Calculated properties

When the (001) surface of HoFe6Ga6 (space group Immm) (slab: large) is calculated with RPBE, the adsorption energy of COOH by RPBE is -1.90 eV, the adsorption energy of HCOO by RPBE is -2.82 eV and the adsorption energy of COOH less that of HCOO by RPBE is 0.915 eV.

We ran RPBE on the (1 0 5) Al$_5$CoFe$_4$ surface (space group P4/mmm) and found that its adsorption energy of COOH by RPBE is -1.26 eV, its adsorption energy of HCOO by RPBE is -1.61 eV and its adsorption energy of COOH less that of HCOO by RPBE is 0.348 eV.

We ran RPBE on ZnPbBiAs (space group R3m) (remark: relaxed again to a volume 10% larger than its try's) and found that its adsorption energy of COOH by RPBE is -0.38 eV.

When the (101) surface of FeSn2 (space group I4/mcm) is calculated with RPBE, the adsorption energy of COOH by RPBE is -0.18 eV, the adsorption energy of HCOO by RPBE is -0.81 eV and the adsorption energy of COOH less that of HCOO by RPBE is 0.634 eV.

We ran RPBE on the (111) surface of fcc Fe (space group Fm-3m) and found that its adsorption energy of COOH by RPBE is -0.87 eV, its adsorption energy of HCOO by RPBE is -1.30 eV and its adsorption energy of COOH less that of HCOO by RPBE is 0.437 eV.